First-principles data

According to DFT (PBE), Na$_2$SeO in P-6m2, #187 (at 2.5 GPa) has a volume change of -7.781 %.